Rh2In2Sn (space group P-3m1) by r²SCAN+SOC -> average DOS within approximately ±0.2 eV of the Fermi level 0.414 states/eV per atom
Pt$_4$ZrHfTi$_2$La$_2$ (space group C222), at the lattice parameters of La$_2$Sc$_2$HfZrPt$_4$ by r²SCAN+SOC -> average DOS within approximately ±0.2 eV of the Fermi level 0.804 states/eV per atom
GaAu$_2$Zn (space group P6$_3$/mmc) by GGA-PBEsol -> average DOS within approximately ±0.2 eV of the Fermi level 0.196 states/eV per atom
SnTi$_3$ (space group Pm$\bar{3}$m), [110]–[001] shear strain: +3.38% by LDA -> average DOS within approximately ±0.2 eV of the Fermi level 1.480 states/eV per atom, E(ε) − E(0) 5.806 meV/atom, τ$_{shear}$ 3.223 GPa
WC (space group P4/nmm), (100) biaxial strain, ε = +2.25% by MN15-L -> average DOS within approximately ±0.2 eV of the Fermi level 0.455 states/eV per atom, mean carrier speed at the Fermi energy 7.552 10⁵ m/s
PtTe$_5$ (space group Cmmm) by vdW-DF3-opt2 -> average DOS within approximately ±0.2 eV of the Fermi level 0.326 states/eV per atom
Zr$_3$LiO$_6$ (space group Cm) by r²SCAN -> average DOS within approximately ±0.2 eV of the Fermi level 0.358 states/eV per atom
In5As2Sb3 (space group R-3m) by HSE06 -> average DOS within approximately ±0.2 eV of the Fermi level 0.450 states/eV per atom
SnSc$_4$SbTe$_2$ (space group P2/m), at the lattice parameters of Sc$_4$SnAsTe$_2$ by LDA -> average DOS within approximately ±0.2 eV of the Fermi level 0.342 states/eV per atom
Fe$_2$SrSe$_4$ (space group I4/m), (001) biaxial strain, ε = +2.4% by v2-sregTM -> average DOS within approximately ±0.2 eV of the Fermi level 0.816 states/eV per atom, degree of spin polarisation around E$_F$ 24.68 %, maximum local spin moment 2.058 Bohr magnetons
Tm3PbB (space group No. 221) by PBEsol+U+SOC -> average DOS within approximately ±0.2 eV of the Fermi level 1.038 states/eV per atom, maximum local spin moment 1.784 Bohr magnetons, largest single-atom μ$_{orb}$ (magnitude) 3.046 Bohr magnetons
Al4N2PAs (space group R3m) by vdW-DF3-opt2 -> average DOS within approximately ±0.2 eV of the Fermi level 0.089 states/eV per atom